Calculated properties

compound  case  method  remark  result
reaction Ni(CH2CHCH2)(Cp)* → Ni(CH2CHCH)(Cp)* + H* on Al/Ni-terminated NiAl(110) precovered with 12.8 Al per nm²  0.94 nm² cell  harmonic transition-state theory on optB88-vdW//rev-vdW-DF2  the same calculation in rev-vdW-DF2 missed its lab check on clean surfaces' barriers; the surface itself rearranges; may be too fast, as any rise to the separated fragments isn't counted  log10(k$_{f}$/s⁻¹) at 200 °C 3.5; log10(k$_{f}$/s⁻¹) at 300 °C 5.2; log10(k$_{f}$/s⁻¹) at 400 °C 6.3; log10 of the reactive sticking coefficient at 300 °C 0.0
elementary step MoCl$_{4}$* + B* ⟶ MoCl$_{3}$* + BCl* on B-precovered Mo(321) at 16.2 B per nm²  1.11 nm² cell  harmonic transition-state theory on r2SCAN+rVV10//rev-vdW-DF2  the same calculation in rev-vdW-DF2 missed its lab check on clean surfaces' barriers; a pose with a barely broken bond is lower; an adsorbed state may be short-lived; it may split as it lands; the search may have missed a lower arrangement of the layer; only an estimate, as no saddle converged; may be too fast, as any rise to the separated fragments isn't counted  base-10 logarithm of the per-site forward rate constant in s⁻¹ at 200 °C and unit coverages 11.9; base-10 logarithm of the per-site forward rate constant in s⁻¹ at 300 °C and unit coverages 12.1; base-10 logarithm of the per-site forward rate constant in s⁻¹ at 400 °C and unit coverages 12.3
cyclo[CH(O)CHCHCHCH]* → C5H5* + O* on the Rh(100) surface  -  harmonic transition-state theory on rev-vdW-DF2  this method missed its lab check on barriers  log10(k$_{f}$/s⁻¹) at 200 °C 6.7; log10(k$_{f}$/s⁻¹) at 300 °C 7.9; log10(k$_{f}$/s⁻¹) at 400 °C 8.7; log10 of the reverse rate constant in s⁻¹ at 300 °C, per site at unit coverages -1.1
SiCl$_{2}$SiCl$_{3}$–Cl bond-breaking step Si$_{2}$Cl$_{6}$* → SiCl$_{2}$SiCl$_{3}$* + Cl* on Ni-terminated δ-Ni$_{2}$Si(100) (b < a < c) with 13.4 Si nm⁻² preadsorbed  1.05 nm² cell  harmonic transition-state theory on optB88-vdW//rev-vdW-DF2  the same calculation in rev-vdW-DF2 missed its lab check on clean surfaces' barriers; the saddle is mainly another motion than the bond's breaking; may be too fast, as any rise to the separated fragments isn't counted  log10(k$_{f}$/s⁻¹) at 200 °C 7.2; log10(k$_{f}$/s⁻¹) at 300 °C 8.0; log10(k$_{f}$/s⁻¹) at 400 °C 8.6; log10 of the reactive sticking coefficient at 300 °C -2.7
elementary step HCOOH* → HCOO* + H* on CO-covered Ir(211) with 9.1 preadsorbed CO per nm²  1.09 nm² cell  harmonic transition-state theory on optB88-vdW//rev-vdW-DF2  the same calculation in rev-vdW-DF2 missed its lab check on clean surfaces' barriers  log10(k$_{f}$/s⁻¹) at 200 °C 9.7; log10(k$_{f}$/s⁻¹) at 300 °C 10.3; log10(k$_{f}$/s⁻¹) at 400 °C 10.7; log10 of the reverse rate constant in s⁻¹ at 300 °C, per site at unit coverages 5.4
reaction Ti(N(CH3)2)2Cl2* → Ti(N(CH3)2)2Cl* + Cl* on Al-terminated γ-TiAl(110) precovered with 7.3 CH3 per nm²  1.37 nm² cell  harmonic transition-state theory on optB88-vdW//rev-vdW-DF2  the same calculation in rev-vdW-DF2 missed its lab check on clean surfaces' barriers; the surface itself rearranges; the layer rearranges into a lower form than its reference; an adsorbed state may be short-lived; the barrier may be far too high, as the path may not begin at the reactant's lowest pose; counts from the reactant's rearranged layer; may be too fast, as any rise to the separated fragments isn't counted  log10(k$_{f}$/s⁻¹) at 200 °C 2.8; log10(k$_{f}$/s⁻¹) at 300 °C 4.3; log10(k$_{f}$/s⁻¹) at 400 °C 5.4
the reaction SiH2Cl2* → SiH2Cl* + Cl* on Si-terminated NiSi2(111) precovered with 8.7 Cl per nm²  1.15 nm² cell  harmonic transition-state theory on r2SCAN+rVV10//rev-vdW-DF2  the same calculation in rev-vdW-DF2 missed its lab check on clean surfaces' barriers; the surface itself rearranges; the barrier may be too high, as the path starts above the reactants' lowest state; the layer rearranges into a higher form than its reference, and a lower one may exist  log10(k$_{f}$/s⁻¹) at 200 °C -24.2; log10(k$_{f}$/s⁻¹) at 300 °C -18.0; log10(k$_{f}$/s⁻¹) at 400 °C -13.7
the reaction Ti(CH3)Cp2* → Ti(CH3)(Cp)* + (Cp)* on Si-terminated C49-TiSi2(021) (axes a < c < b)  -  harmonic transition-state theory on rev-vdW-DF2  this method missed its lab check on barriers; DFT didn't follow the whole path  log10(k$_{f}$/s⁻¹) at 200 °C 2.8; log10(k$_{f}$/s⁻¹) at 300 °C 4.4; log10(k$_{f}$/s⁻¹) at 400 °C 5.6; log10 of the reverse rate constant in s⁻¹ at 300 °C, per site at unit coverages -1.6
splitting of adsorbed SiBr$_{2}$Cl into adsorbed SiBrCl and one bromine adatom on the silicon-terminated (210) face of HfSi (axis lengths b < c < a)  -  harmonic transition-state theory on r2SCAN+rVV10//rev-vdW-DF2  the same calculation in rev-vdW-DF2 missed its lab check on barriers  log10(k$_{f}$/s⁻¹) at 200 °C 11.7; log10(k$_{f}$/s⁻¹) at 300 °C 11.8; log10(k$_{f}$/s⁻¹) at 400 °C 12.0; log10 of the reverse rate constant in s⁻¹ at 300 °C, per site at unit coverages 9.0
formation of SiH$_{2}$N(CH$_{3}$)$_{2}$* and H* from SiH$_{3}$N(CH$_{3}$)$_{2}$* on the Ni/Si-terminated NiSi(111) slab with Ni preadsorbed at an areal density of 7.8 nm⁻²  1.16 nm² cell  harmonic transition-state theory on rev-vdW-DF2  this method missed its lab check on clean surfaces' barriers; an adsorbed state may be short-lived; it may split as it lands; may be too fast, as any rise to the separated fragments isn't counted  log10(k$_{f}$/s⁻¹) at 200 °C 13.0; log10(k$_{f}$/s⁻¹) at 300 °C 13.1; log10(k$_{f}$/s⁻¹) at 400 °C 13.1
AlH$_{2}$(a) → AlH(a) + H(a) on the Al-terminated (10$\bar{1}$1) face of Ni$_{2}$Al$_{3}$  -  harmonic transition-state theory on RPBE//rev-vdW-DF2  -  log10(k$_{f}$/s⁻¹) at 200 °C 12.3; log10(k$_{f}$/s⁻¹) at 300 °C 12.5; log10(k$_{f}$/s⁻¹) at 400 °C 12.7; log10 of the reverse rate constant in s⁻¹ at 300 °C, per site at unit coverages 9.5
reaction Ru(MeCp)2* → Ru(cyclo[C(CH2)CHCHCHCH])(MeCp)* + H* on Ru(0001) precovered with 7.5 CO per nm²  1.59 nm² cell  harmonic transition-state theory on r2SCAN+rVV10//rev-vdW-DF2  the same calculation in rev-vdW-DF2 missed its lab check on clean surfaces' barriers; may be too fast, as any rise to the separated fragments isn't counted  log10(k$_{f}$/s⁻¹) at 200 °C 10.0; log10(k$_{f}$/s⁻¹) at 300 °C 10.5; log10(k$_{f}$/s⁻¹) at 400 °C 10.8
SiH$_{4}$* → SiH$_{3}$* + H* step on Si-terminated TaSi$_{2}$(10$\bar{1}$2) at a CH$_{3}$ precoverage of 7.9 nm⁻²  1.53 nm² cell  harmonic transition-state theory on optB88-vdW//rev-vdW-DF2  the same calculation in rev-vdW-DF2 missed its lab check on clean surfaces' barriers; the surface itself rearranges; the layer rearranges into a higher form than its reference, and a lower one may exist; it may split as it lands; the layer has a lower arrangement that the search missed  log10(k$_{f}$/s⁻¹) at 200 °C 11.0; log10(k$_{f}$/s⁻¹) at 300 °C 11.4; log10(k$_{f}$/s⁻¹) at 400 °C 11.6
the reaction Mo(NH3)(PF3)5* → Mo(NH2)(PF3)5* + H* on Mo/N-terminated β-Mo2N(001)  -  harmonic transition-state theory on optB88-vdW//rev-vdW-DF2  the same calculation in rev-vdW-DF2 missed its lab check on barriers  log10(k$_{f}$/s⁻¹) at 200 °C 7.2; log10(k$_{f}$/s⁻¹) at 300 °C 8.1; log10(k$_{f}$/s⁻¹) at 400 °C 8.8; log10 of the reverse rate constant in s⁻¹ at 300 °C, per site at unit coverages -0.9
the reaction ScBr3* + H* → ScBr2* + HBr* on Sc/Si-terminated ScSi(010) (axes c < a < b)  -  harmonic transition-state theory on rev-vdW-DF2  this method missed its lab check on barriers; the path's real top is probably higher; probably too high; only an estimate, as no saddle converged  base-10 logarithm of the per-site forward rate constant in s⁻¹ at 200 °C and unit coverages -19.4; base-10 logarithm of the per-site forward rate constant in s⁻¹ at 300 °C and unit coverages -13.4; base-10 logarithm of the per-site forward rate constant in s⁻¹ at 400 °C and unit coverages -9.2
the reaction Al(N(CH3)2)2(Cp)* → Al(N(CH3)2)(Cp)* + N(CH3)2* on Al/Cu-terminated η2-CuAl(001) (axes b < c < a)  -  harmonic transition-state theory on RPBE//rev-vdW-DF2  an adsorbate's ring lies on the surface, and has nearly left its metal  log10(k$_{f}$/s⁻¹) at 200 °C 11.7; log10(k$_{f}$/s⁻¹) at 300 °C 12.4; log10(k$_{f}$/s⁻¹) at 400 °C 12.8
the reaction CoCp(CO)2* → Co(CO)2* + (Cp)* on Co/Si-terminated CoSi(100) precovered with 5.1 CH3 per nm²  1.56 nm² cell  harmonic transition-state theory on r2SCAN+rVV10//rev-vdW-DF2  the same calculation in rev-vdW-DF2 missed its lab check on clean surfaces' barriers; DFT didn't follow the whole path; the slab's lower magnetic state isn't used; may be too fast, as any rise to the separated fragments isn't counted  log10(k$_{f}$/s⁻¹) at 200 °C -1.4; log10(k$_{f}$/s⁻¹) at 300 °C 1.2; log10(k$_{f}$/s⁻¹) at 400 °C 3.1; log10 of the probability of reaction per impinging gas molecule at 300 °C, provided the layer does not block it -1.9
decomposition of adsorbed Co(CO)$_{2}$(NO) to adsorbed Co(CO)(NO) and adsorbed CO on the Co(0001) surface  -  harmonic transition-state theory on rev-vdW-DF2  this method missed its lab check on barriers; a ligand is bound by another atom than usual  log10(k$_{f}$/s⁻¹) at 400 °C 10.3
reaction Ti(CH3CH(CH3)O)2N* → Ti(CH3CH(CH3)O)N* + CH3CH(CH3)O* on N/Ti-terminated TiN(100)  -  harmonic transition-state theory on r2SCAN+rVV10//rev-vdW-DF2  the same calculation in rev-vdW-DF2 missed its lab check on barriers  log10(k$_{f}$/s⁻¹) at 200 °C -6.9; log10(k$_{f}$/s⁻¹) at 300 °C -3.6; log10(k$_{f}$/s⁻¹) at 400 °C -1.2; log10 of the reverse rate constant in s⁻¹ at 300 °C, per site at unit coverages 8.2
reaction SiH3N(CH3)2* → N(CH3)2* + SiH3* on Ru/Si-terminated CsCl-type RuSi(110) precovered with 7.2 Cl per nm²  0.97 nm² cell  harmonic transition-state theory on optB88-vdW//rev-vdW-DF2  the same calculation in rev-vdW-DF2 missed its lab check on clean surfaces' barriers; the surface itself rearranges; the layer rearranges into a higher form than its reference, and a lower one may exist; the barrier may be too high, as the path starts above the reactants' lowest state; only an estimate, as no saddle converged; may be too fast, as any rise to the separated fragments isn't counted  log10(k$_{f}$/s⁻¹) at 200 °C -20.6; log10(k$_{f}$/s⁻¹) at 300 °C -15.1; log10(k$_{f}$/s⁻¹) at 400 °C -11.1
adsorbed-state dissociation Ti(CH$_{3}$C(CH$_{3}$)O)* → Ti* + CH$_{3}$C(CH$_{3}$)O* on Ti$_{5}$Si$_{3}$(0001) terminated by both Si and Ti  -  harmonic transition-state theory on rev-vdW-DF2  this method missed its lab check on barriers  log10(k$_{f}$/s⁻¹) at 200 °C 6.7; log10(k$_{f}$/s⁻¹) at 300 °C 7.7; log10(k$_{f}$/s⁻¹) at 400 °C 8.4
dissociation of adsorbed MoOCl$_{4}$ into adsorbed MoOCl$_{3}$ and Cl on the H-covered, Si-terminated Mo$_{3}$Si(110) surface (14.8 H nm⁻²)  1.35 nm² cell  harmonic transition-state theory on RPBE//rev-vdW-DF2  the layer rearranges into a higher form than its reference, and a lower one may exist; it may split as it lands; the saddle has no imaginary mode on a rigid slab; may be too fast, as any rise to the separated fragments isn't counted  log10(k$_{f}$/s⁻¹) at 200 °C 11.2; log10(k$_{f}$/s⁻¹) at 300 °C 11.5; log10(k$_{f}$/s⁻¹) at 400 °C 11.6
CoH(PF$_{3}$)$_{2}$* dissociation to Co(PF$_{3}$)$_{2}$* + H* on the CoSi$_{2}$(110) surface exposing both Co and Si  -  harmonic transition-state theory on r2SCAN+rVV10//rev-vdW-DF2  the same calculation in rev-vdW-DF2 missed its lab check on barriers  log10(k$_{f}$/s⁻¹) at 200 °C 9.2; log10(k$_{f}$/s⁻¹) at 300 °C 9.9; log10(k$_{f}$/s⁻¹) at 400 °C 10.4; log10 of the reverse rate constant in s⁻¹ at 300 °C, per site at unit coverages 10.4
Hf(NH)F* + H* → Hf(NH)* + HF* on HfN(100) (Hf/N termination)  -  harmonic transition-state theory on rev-vdW-DF2  this method missed its lab check on barriers; freeing the products takes more than this barrier; the path's real top is probably higher; a lower minimum lies just before the saddle; only an estimate, as no saddle converged; a reactant or product has no intact minimum  base-10 logarithm of the per-site forward rate constant in s⁻¹ at 200 °C and unit coverages -17.9; base-10 logarithm of the per-site forward rate constant in s⁻¹ at 300 °C and unit coverages -12.5; base-10 logarithm of the per-site forward rate constant in s⁻¹ at 400 °C and unit coverages -8.6
reaction Al(N(CH3)2)3* → Al(N(CH3)2)2* + N(CH3)2* on Al/Sc-terminated Al3Sc(111) precovered with 15.3 Al per nm²  2.03 nm² cell  harmonic transition-state theory on optB88-vdW//rev-vdW-DF2  the same calculation in rev-vdW-DF2 missed its lab check on clean surfaces' barriers; the surface itself rearranges; the layer rearranges into a higher form than its reference, and a lower one may exist; may be too fast, as any rise to the separated fragments isn't counted  log10(k$_{f}$/s⁻¹) at 200 °C 4.3; log10(k$_{f}$/s⁻¹) at 300 °C 5.9; log10(k$_{f}$/s⁻¹) at 400 °C 7.0; log10 of the reactive sticking coefficient at 300 °C 0.0
reaction Al(hfac)(CH3)2* → Al(hfac)(CH3)* + CH3* on Al/Cu-terminated θ-CuAl2(101)  hfac: hexafluoroacetylacetonate  harmonic transition-state theory on r2SCAN+rVV10//rev-vdW-DF2  the same calculation in rev-vdW-DF2 missed its lab check on barriers; the barrier may be far too high, as the top wasn't joined to the reactant; no saddle, as the path falls straight to the products  log10(k$_{f}$/s⁻¹) at 200 °C 6.1; log10(k$_{f}$/s⁻¹) at 300 °C 7.2; log10(k$_{f}$/s⁻¹) at 400 °C 7.9; log10 of the reverse rate constant in s⁻¹ at 300 °C, per site at unit coverages 2.2; log10 of the reactive sticking coefficient at 300 °C 0.0
the reaction Al(N(CH3)2)2(Me-amd)* → Al(N(CH3)2)(Me-amd)* + N(CH3)2* on Al/Ru-terminated RuAl(110)  Me-amd: N,N'-dimethylacetamidinate  harmonic transition-state theory on RPBE//rev-vdW-DF2  the reactant is unbound in this method, so this means little  log10(k$_{f}$/s⁻¹) at 200 °C 7.2; log10(k$_{f}$/s⁻¹) at 300 °C 8.1; log10(k$_{f}$/s⁻¹) at 400 °C 8.8
the reaction MoO2Br2* + SiH3* → MoO2Br* + SiH3Br* on Si-terminated Mo5Si3(110)  -  harmonic transition-state theory on rev-vdW-DF2  this method missed its lab check on barriers; a much lower path may exist; further bonds break past the saddle  base-10 logarithm of the per-site forward rate constant in s⁻¹ at 200 °C and unit coverages -9.1; base-10 logarithm of the per-site forward rate constant in s⁻¹ at 300 °C and unit coverages -5.1; base-10 logarithm of the per-site forward rate constant in s⁻¹ at 400 °C and unit coverages -2.3; log10 of the reverse rate constant in s⁻¹ at 300 °C, per site at unit coverages -3.7